Simulation summary

- gaseous TiF4(NMe3)⁻, doublet, anion of: tetrafluoro(trimethylamine)titanium: ωB97X-D3(BJ) shortest Ti-F distance (center to ligand) 1.883 Å, longest Ti-F distance (center to ligand) 1.896 Å, Ti-N distance 2.413 Å, smallest F-Ti-F angle 95 degrees, largest F-Ti-F angle 123 degrees, smallest F-Ti-N angle 81 degrees
- gaseous TiF4(NHMe2)⁺, doublet, in loosely held pieces, cation of: (dimethylamine)tetrafluorotitanium: ωB97X-D3(BJ) shortest Ti-F distance 1.729 Å, Ti-N distance 4.591 Å
- gaseous TiF4(PH3): PBE0-D3(BJ) shortest Ti-F distance (centre to ligand) 1.748 Å, longest Ti-F distance (centre to ligand) 1.758 Å, Ti-P distance (centre to ligand) 2.892 Å, intrinsic atomic orbital charge on the central Ti 1.72 e, Bader charge on the central Ti 2.46 e